First-principles data

ordered Mg$_{0.25}$Zn$_{0.75}$Se in P-43m, substitutional Sb impurity at the Se site, ordered phase of the alloy; HSE06 hybrid DFT (remark: a charge may not be stable; a further charge may be stable; not checked against measurements); q$_{max}$ (stable charge states): 4 e
ordered AlSb$_{0.5}$As$_{0.5}$ in P-4m2, substitutional Mn impurity at the Al site, ordered phase of the alloy; HSE06 hybrid DFT (remark: this method missed its lab check); q$_{max}$ (stable charge states): 0.00 e; lowest stable charge state q: -1 e
ordered Mg$_{0.5}$Zn$_{0.5}$O in Pmc2$_1$, substitutional Ga impurity at the Zn site, ordered phase of the alloy; r2SCAN with HSE06 band edges (remark: this method missed its lab check); q$_{max}$ (stable charge states): 1 e; lowest stable charge state q: 0.00 e
rhombohedral BaTiO$_3$ in R3m, substitutional Ge impurity at the Ti site; r2SCAN with HSE06 band edges (remark: a further charge may be stable); q$_{max}$ (stable charge states): 1 e
hexagonal La$_2$O$_3$ in P-3m1, substitutional Ca impurity at the La site; HSE06 hybrid DFT (remark: a further charge may be stable; not checked against measurements); q$_{max}$ (stable charge states): 1 e; lowest stable charge state q: -1 e
normal spinel MgAl$_2$O$_4$, substitutional Re impurity at the Al site; r2SCAN with HSE06 band edges (remark: a charge may not be stable; the carriers may be the host's own); q$_{max}$ (stable charge states): 4 e
out-of-plane pair of neighboring N_S substitutions in unsupported monolayer 2H-MoS$_2$; dielectric-dependent range-separated hybrid r2SCAN (remark: a charge is only barely stable); upper end of the range of stable charges: 1 e
ordered AlSb$_{0.125}$As$_{0.875}$ in F-43m, substitutional Be impurity at the Al site, ordered alloy, 16e site, first shell of 3 As and 1 Sb atoms, mean neighbour distance 2.49 Å; DD-RSH-CAM (remark: this method missed its lab check); q$_{max}$ (stable charge states): 0.00 e; lowest stable charge state q: -1 e
α-Bi$_2$Se$_3$, interstitial Ta; r2SCAN+rVV10 with HSE06 band edges (remark: a lower state may be missing; a further charge may be stable; this method missed its lab check); q$_{max}$ (stable charge states): 5 e; lowest stable charge state q: 2 e
zinc-blende GaP, substitutional K impurity at the Ga site; r2SCAN with HSE06 band edges (remark: a further charge may be stable); q$_{max}$ (stable charge states): 0.00 e; lowest stable charge state q: -2 e